First-principles data

Q: What does r2SCAN give for silver at the Σ13 (320)[001] symmetric tilt boundary of face-centered cubic Cu (one solute per 0.69 nm² of boundary area) (remark: not checked against measurements)?
A: The segregation energy to the free surface, referenced to a substitutional solute in bulk Cu, without solute migration to another surface site after cleavage (negative favours segregation) is -0.79 eV.